First-principles data

PET-OMAD-S (machine-learned potential) gives a (110) slab of GeSiTi in F222 (6.4 Å thick film) a surface energy of 1.83 J/m².
PBEsol predicts that a (10-11) slab of GeSb2Te4 in R-3m (7.3 Å thick film) has a surface energy of 0.34 J/m².
MACE-MPA-0+D3(BJ) (machine-learned potential) gives a (11-20) slab of Al2NP in P3m1 (6.9 Å thick film) a surface energy of 0.95 J/m².
PET-OMat-S (machine-learned potential) predicts that a (10-10) slab of CrMo3N4 in P-3m1 (12.3 Å thick film) has a surface energy of 1.68 J/m².
PBE predicts that a (11-20) slab of Ni2SiTeY2 in R3m (8.6 Å thick film) (remark: doubtful: it includes the strain energy of another functional's geometry) has a surface energy of 1.20 J/m².
PBE+D3(BJ) predicts that the (010) surface of GeSiO4 in Cmmm (9.2 Å film) (remark: doubtful: it includes the strain energy of another functional's geometry) has a surface energy of 1.44 J/m².
PBEsol gives the (110) surface of KHg2 in Imma (10.8 Å film) a surface energy of 0.32 J/m².
LDA gives a (010) slab of CrHV in Cm (5.8 Å thick film) (remark: doubtful: it includes the strain energy of another functional's geometry) a surface energy of 3.03 J/m².
PET-OMat-S (machine-learned potential) predicts that a (010) slab of Co2Fe3 in Fmmm (6.0 Å thick film) has a surface energy of 2.37 J/m².
PBEsol gives a (100) slab of AgAu2HfZr5 in Fmm2 (6.9 Å thick film) a surface energy of 1.85 J/m².
PET-MAD-S 1.6 (machine-learned potential) predicts that a (11-20) slab of AsGaInN in P3m1 (7.6 Å thick film) has a surface energy of 0.56 J/m².
r²SCAN+D3(BJ) predicts that a (001) slab of Ca2CuO3 in Immm (6.0 Å thick film) (remark: doubtful: it includes the strain energy of another functional's geometry) has a surface energy of 1.15 J/m².
PET-OMat-S (machine-learned potential) gives the (100) surface of PtPdSi2 in Pmn21 (5.4 Å film) a surface energy of 1.29 J/m².
rigid-ion Morse (force field) gives the (100) surface of MgSiO3 in C2/m (12.3 Å film) a surface energy of 0.89 J/m².
PBE+D3 gives the (010) surface of Mg2CdZnO4 in Amm2 (12.0 Å film) (remark: doubtful: it includes the strain energy of another functional's geometry) a surface energy of 1.12 J/m².
LDA predicts that a (111) slab of Al3Zn in Pm-3m (9.3 Å thick film) (remark: doubtful: it includes the strain energy of another functional's geometry) has a surface energy of 0.92 J/m².
PBEsol predicts that the (001) surface of LiI in Fm-3m (14.8 Å film) has a surface energy of 0.12 J/m².
PET-OMat-S (machine-learned potential) gives a (100) slab of AsSiTa in P4/nmm (10.4 Å thick film) a surface energy of 1.93 J/m².
PET-MAD-S 1.6 (machine-learned potential) predicts that a (110) slab of B1 BrNa (10.6 Å thick film) has a surface energy of 0.33 J/m². Measurements on BrNa (Fm-3m) find a surface energy of 0.178 J/m² ((001) face, extrapolated to 0 K, cleavage or contact angle).
PBEsol predicts that the (100) surface of MnP-type IrSi in Pnma (8.4 Å film) (remark: doubtful: it includes the strain energy of another functional's geometry) has a surface energy of 2.84 J/m².
PBEsol gives a (001) slab of Fe3Mn2 in C2/m (13.3 Å thick film) a surface energy of 3.06 J/m².
PBEsol gives a (010) slab of ordered In0.5Al0.5N in Pna2_1 (16.6 Å thick film) a surface energy of 1.88 J/m².
rev-vdW-DF2 gives a (11-20) slab of C2NbSc in R-3m (9.6 Å thick film) (remark: doubtful: it includes the strain energy of another functional's geometry) a surface energy of 3.21 J/m².
vdW-DF-cx predicts that the (0001) surface of hcp Cu in P63/mmc (6.3 Å film) (remark: doubtful: it includes the strain energy of another functional's geometry) has a surface energy of 1.76 J/m². Measurements on Cu (Fm-3m) find a mean surface energy of 1.65 J/m² (solid-vapour).
PBE gives a (11-20) slab of CrMo2N4W in P-3m1 (4.2 Å thick film) (remark: doubtful: it includes the strain energy of another functional's geometry) a surface energy of 2.34 J/m².
PBEsol predicts that a (11-20) slab of CuPt-type In0.5Ga0.5P (10.0 Å thick film) has a surface energy of 0.70 J/m².
AM05 gives a (010) slab of CoGeNiSi in Pmc2_1 (5.9 Å thick film) (remark: doubtful: it includes the strain energy of another functional's geometry) a surface energy of 2.33 J/m².
PET-OMat-S (machine-learned potential) gives a (001) slab of Al2Co in I4/mmm (8.3 Å thick film) a surface energy of 1.30 J/m².
PBEsol gives the (11-20) surface of Nb2C in P-3m1 (7.8 Å film) (remark: doubtful: it includes the strain energy of another functional's geometry) a surface energy of 3.22 J/m².
PBE predicts that a (110) slab of β-Sn in I4_1/amd (6.2 Å thick film) (remark: doubtful: it includes the strain energy of another functional's geometry) has a surface energy of 0.57 J/m². In experiments on Sn (I41/amd), the mean surface energy is 0.685 J/m² (solid-vapour, at the melting point).
PET-OMAD-S (machine-learned potential) predicts that a (11-20) slab of Ga2NP in P3m1 (7.1 Å thick film) has a surface energy of 0.46 J/m².
PBE+D3 gives the (001) surface of tetragonal LaC2 in I4/mmm (13.1 Å film) (remark: doubtful: it includes the strain energy of another functional's geometry) a surface energy of 1.01 J/m².